Calculated properties

| Formula | Symmetry | Method | Shear modulus [GPa] | Modulus of elasticity [GPa] |
|---|---|---|---|---|
| trigonal Be₂CaP₂ | P-3m1 | DFT (r2SCAN) | 66 | 156 |
| cubic Cs₂HgTe | Fm-3m | r2SCAN+rVV10 | 7 | 19 |
| orthorhombic O₄SnTi | Cmmm | DFT (r2SCAN) | 108.8 | 280 |
| hexagonal AlSn₃Zr₅ | P6₃/mcm | DFT (r2SCAN) | 73 | 181 |
| tetragonal CrRh₄ | I4/m | DFT (r2SCAN) | 141 | 353 |
| hexagonal strontium chloride hydroxide | P6₃mc | DFT (r2SCAN) | 18 | 46 |
| Fe15Pd | Pm-3m | DFT (r2SCAN) | 66 | 176 |
| trigonal As₂MnO₆ | P-31m | r2SCAN+U | 76 | 196 |